First-principles data

KAg2UCl8 (space group P-1) was studied in r²SCAN+U, where its saturation magnetization equals 0.031 T. Within DFT (r2SCAN), Ti2Ru4Ga3 (space group P-3m1) is found to have a worst-axis resistivity scaling figure of merit ρ0 × λ of 30.7 ×10⁻¹⁶ Ω m². Within DFT (r2SCAN), CaLa8Y2 (space group C2/m) is found to have a relative change in magnetic moment per unit volumetric strain, (dM/M)/(dV/V) of 3.11 and a bulk modulus of elasticity of 23.7 GPa. CaFeF4 (space group C2/c) was studied in r²SCAN+U, where its principal component of the electric field gradient at the calcium site equals 0.98 ×10²¹ V/m², its EFG asymmetry parameter η at the Ca site equals 0.90, its Ca quadrupolar coupling constant CQ (absolute value) equals 0.969 MHz, its highest zero-field quadrupole resonance frequency of the Ca nuclei equals 0.190 MHz, its principal component of the electric field gradient at the iron site equals 18.9 ×10²¹ V/m² and its EFG asymmetry parameter η at the Fe site equals 0.22. Within r²SCAN+U, ZnNiCr4O8 (space group Cm) is found to have an average electron effective mass of 15.00 m_e. Ba3Sb2 (tribarium diantimonide) (space group I-42d) was studied in hybrid DFT (HSE06), where its calculated band-gap energy equals 0.6 eV. Sc5Ir4Pd (space group P4/mmm) was studied in DFT (r2SCAN), where its bulk elastic modulus equals 163 GPa. Within DFT (r2SCAN), Li3CmAs2 (space group P-3m1) is found to have an ε2 at 3 eV excluding the intraband (Drude) term of 9.7 and an ε2 at 5 eV excluding the intraband (Drude) term of 9.9.